First-principles data

crystal	space group	system	method	remark	result
W3S5Te	Cm	free-standing 2D crystal, 1 layer	PBE+D3(BJ)	-	mean distance to the nearest neighbour 2.441 Å; height between the outermost atoms 3.587 Å; lattice constant a 3.218 Å; lattice constant b 16.61 Å
NbTi2N3	Pmmm	-	WC	-	density of states within about 0.4 eV of the Fermi level 0.441 states/eV per atom
Ta2HfSi6	-	film with its surfaces parallel to the (001) planes, about 13 Å thick ({0001} on the underlying hexagonal axes), with V for the outermost Si	DFT (PBEsol)	doubtful	density of states within about 0.2 eV of the Fermi level 0.888 states/eV per atom
epsilon-SnAg3	Pmmn	(100) surface plane, 9.8 Å film	DFT (PBE)	-	mean distance to the nearest neighbour 2.963 Å; distance between the film's outermost nuclei 7.405 Å; shortest distance between two atoms 2.941 Å
B3BiAsSb	P3m1	(11-20) surface plane, 5.5 Å film	PET-OMat-S (machine-learned potential)	-	surface energy 0.9 J/m2
ZnGeN2	R3m	(11-20) surface plane, 6.4 Å film	PBE+D3	-	ionization energy 5.5 eV
In2SeS	R3m	free-standing 2D crystal, 1 layer	BLYP+D3(BJ)	-	computed smallest direct gap 1.620 eV
Ge3Si	P-6m2	P dopant on a Ge site (P(Ge)) (site 1 of 3), 1 in 24	DFT (PBEsol)	-	substitution energy 0.2 eV
HfCaRb2Se4	C2/m	-	DFT-LDA	-	hole mass (harmonic mean over directions) 0.402 m_e
Ti2NCl	P-6m2	(11-20) surface, 4.5 Å film	DFT (PBE)	-	mean distance to the nearest neighbour 2.129 Å; distance between the film's outermost nuclei 5.788 Å; shortest distance between two atoms 2.000 Å
GaInTe2	R-3m	neutral vacancy on the In sublattice (V(In)), 28-atom cell	DFT (PBEsol)	doubtful	density of states within about 0.4 eV of the Fermi level 0.332 states/eV per atom
AlGa3Sb2As2	P-4m2	-	PBEsol+D3(BJ)	-	computed widest gap near the Fermi level 0.410 eV; computed gap between filled and empty levels 0.410 eV